DFT results

* interface between Si4O5N2 and Si(001), Si dangling bond (backed by three Si, a centre of the Pb family) with added Cl near the interface, Si side of interface 1, d = 0.9 Å: HISS (remark: one site in one model; the site was built around H, so may be tight; a lower structure may be missing; not checked against measurements) binding energy of Cl relative to a free Cl atom (positive if bound), charge state 0 before and after binding 2.19 eV, BE relative to gas-phase atomic Cl (EF − EV = 0 in Si, positive = favorable binding) 2.19 eV, chlorine binding energy referenced to the free atom for a Fermi level in the middle of the silicon band gap (positive when bound) 2.19 eV, energy required to remove Cl as a free atom with EF at the bottom of the Si conduction band 2.19 eV